DFT results

Crystal; Symmetry; Functional; Computed minimum direct band gap [eV]
BeCdHgS3; P3m1; M06-2X; 4.280
ordered Mg0.25Cd0.75O; Pmmm; HSE12s; 1.705